First-principles data

crystal; space group; system; theory; remark; highest Γ-point phonon frequency [cm-1]
wurtzite CdSe; P63mc; at 2 GPa; PBEsol; without LO-TO splitting; 196